DFT results

| Formula | Symmetry | Method | Remark | Highest zone-center phonon [cm⁻¹] |
|---|---|---|---|---|
| LiHfCu4 | F-43m | r2SCAN | without LO-TO splitting | 362 |
| trigonal Ga₃As₂Sb | P3m1 | PBEsol | without LO-TO splitting | 256 |